| Formula | System | Method | Remark | Result |
|---|---|---|---|---|
| detachment of the hexafluoroacetylacetonato ligand from Ir(hfac)(CO)₂ to form Ir(CO)₂ on Ir(211) (reactant and both products adsorbed) | hfac: hexafluoroacetylacetonate | rev-vdW-DF2 | this method missed its lab check | activation energy from the adsorbed reactant 0.31 eV; TS energy vs. gas-phase reactant -3.90 eV |
| CHCHCHCHC* → CHCHCHC* + CH* on Ru(0001) | - | RPBE//rev-vdW-DF2 | - | activation energy from the adsorbed reactant 1.14 eV |
| decomposition of surface-bound NH₂NH to surface-bound NHNH and hydrogen adatom on Rh(111) | - | RPBE//rev-vdW-DF2 | - | activation energy from the adsorbed reactant 1.11 eV |
| W(C₂H₅)Cl₄* → WCl₄* + C₂H₅* on W(110) | - | optB88-vdW//rev-vdW-DF2 | the same calculation in rev-vdW-DF2 missed its lab check; only an estimate, as no saddle converged | activation energy from the adsorbed reactant 0.45 eV |
| elementary step Ta(C₂H₄)(CH₃)₃Cl* + * → Ta(CH₃)₃Cl* + C₂H₄* on Al-terminated Al₃Ta(110) | - | r2SCAN+rVV10//rev-vdW-DF2 | the same calculation in rev-vdW-DF2 missed its lab check; a lower path, on which other bonds change too, may exist | activation energy from the adsorbed reactant 1.61 eV |
| elementary step Ta(CH₃O)₂* + * → Ta(CH₃O)* + CH₃O* on Si-terminated TaSi₂(101̄2) | - | RPBE//rev-vdW-DF2 | - | activation energy from the adsorbed reactant 0.02 eV |
| reaction AlH2(N(CH3)3)* → AlH2* + N(CH3)3* on Al-terminated γ-TiAl(110) | - | rev-vdW-DF2 | this method missed its lab check | activation energy from the adsorbed reactant 0.57 eV |
| elementary step SiBr₄* → SiBr₃* + Br* on the Si-terminated (210) surface of TiSi (cell with b < c < a) | - | RPBE//rev-vdW-DF2 | the saddle is mainly another motion than the bond's breaking; the reactant is unbound in this method, so this means little | activation energy from the adsorbed reactant 0.28 eV |